strontium calcium gold phosphide (Sr3CaAu2P2) in No. 8; HSE06; mean bond length at the Sr site for 6-fold coordination: 3.186 Å; mean bond length at the Ca site for 6-fold coordination: 3.100 Å
F4MgO4V3 in No. 6, neutral vacant vanadium site (next to 6 O), supercell of 24 atoms; r²SCAN0; computed E_gap (HOMO-LUMO): 2.464 eV; net spin magnetisation per cell: 5 μ_B; largest on-site spin moment: 1.097 μ_B
Cs-Rb-In compound CsRb2In9 in No. 119; PBEsol (remark: doubtful: the gap is so narrow that the bands may be crossed or inverted); computed band gap Eg: 0.1 eV
nickel zinc oxide (Ni4ZnO5), film, in (001) orientation,, roughly 7 Å in thickness, corresponding to a {110} face of the cubic parent; PBEsol+U (remark: not the ground state); magnetization M: 0.8 μ_B/atom